When orthorhombic Rh₂Si (Pnma) is calculated with DFT (PBE), the spin moment of Rh is 0.00 μB.
When pyrite-type RhSe₂ (Pa3̄) is calculated with r2SCAN+D4, the spin moment of Rh is 0.00 μB.
When Heusler Rh2MnGe (Fm-3m) is calculated with SCAN, the spin moment of Rh is 0.56 μB and the spin moment of Mn is 3.84 μB.